Calculated properties

r2SCAN with HSE06 band edges predicts that an O vacancy defect (Vac_O) in rhombohedral Ca2LaNbO6 (R3, rhombohedral) (site 9b at 0.07 0.67 0.28) (remark: further charges may be stable) has a transition level above valence band (+2/+1) of 3.50 eV, a transition level below conduction band (+2/+1) of 1.82 eV, a transition level above valence band (+1/0) of 4.20 eV and a transition level below conduction band (+1/0) of 1.13 eV.

DD-RSH-CAM gives a Zr antisite on the Ba site (Zr_Ba) in tetragonal BZO (I4/mcm, tetragonal) (remark: further charges may be stable) a transition level above valence band (+2/+1) of 4.66 eV, a transition level below conduction band (+2/+1) of 1.17 eV, a transition level above valence band (+1/0) of 5.29 eV and a transition level below conduction band (+1/0) of 0.54 eV.

DFT-HSE06 gives K vacancy in K3Al2As3 (P21/m) (site 2e at 0.36 0.25 0.93) (remark: further charges may be stable) a transition level above valence band (0/-1) of 0.12 eV and a transition level below conduction band (0/-1) of 1.97 eV.

DFT-HSE06 predicts that an I vacancy defect (Vac_I) in orthorhombic Li2(OH)I (Pnma, orthorhombic) has a transition level above valence band (+1/0) of 4.02 eV, a transition level below conduction band (+1/0) of 1.43 eV, a transition level above valence band (0/-1) of 5.00 eV and a transition level below conduction band (0/-1) of 0.45 eV.